First-principles data

r2SCAN meta-GGA predicts that the (110) surface of SiSn (Pnnm) (9.8 Å film, hydrogen-capped) has a surface formation energy with respect to the bulk and H2 molecules of 0.467 J m⁻².

r2SCAN meta-GGA gives MgHf3Ti2Ni6 (Immm) a near-Fermi-level density of states (DOS, window half-width ≈ 0.4 eV) of 0.781 states/eV per atom and an enthalpy of mixing ΔH_mix from the Immm end members MgTi5Ni6 and MgHf5Ni6 of -3.589 meV/atom.

vdW-DF3-opt2 predicts that orthorhombic GaBN2 (No. 38) has an E_f of -0.61 eV atom⁻¹.

TM gives tetragonal Sn3GaCu4Sr2 (No. 115) a near-Fermi-level density of states (DOS, window half-width ≈ 0.4 eV) of 0.431 states/eV per atom.

r2SCAN meta-GGA predicts that W substituting for Ge in scheelite-type HfGeO4 (substituted fraction x = 1/4) has an energy of substitution of 0.92 eV.

r2SCAN+rVV10 gives Bi substituting for W in NbWTe4 (P-3m1) (1 in 6) a near-Fermi-level density of states (DOS, window half-width ≈ 0.4 eV) of 0.554 states/eV per atom.

r2SCAN+rVV10 predicts that a (101)-oriented tetragonal SnSc3O surface (No. 127) (12.7 Å thick layer) has a computed E_gap of 0.00 eV.

PBEsol+SOC gives a neutral missing Ga atom (site 2 of 2) in monoclinic Ga2B3N5 (No. 8) (supercell size: 30 atoms) (remark: doubtful: the moment doesn't fit the electron count, so bands are partly filled on this k-mesh) a M_tot per cell of 1.416 μB, a largest local spin magnetic moment μ_spin of 0.395 μB and a largest magnitude of the atomic orbital moment μ_L of 0.000 μB.

r2SCAN meta-GGA predicts that cubic InNiRuZr (No. 216) has a near-Fermi-level density of states (DOS, window half-width ≈ 0.4 eV) of 0.645 states/eV per atom.

DFT (PBEsol) predicts that a (100)-oriented tetragonal Bi4Ni surface (No. 125) (9.7 Å thick layer) has a vacuum work function of 3.74 eV.

r2SCAN meta-GGA predicts that a (10-10) slab of GaIrV (~12 Å thick, indexed on the ordered crystal's axes, outermost Ga replaced by In) has a near-Fermi-level density of states (DOS, window half-width ≈ 0.2 eV) of 0.772 states/eV per atom.

rVV10 gives a neutral missing Se atom (site 2 of 6) in trigonal TiHf4S4Se6 (No. 156) (supercell size: 45 atoms) a near-Fermi-level density of states (DOS, window half-width ≈ 0.4 eV) of 0.327 states/eV per atom.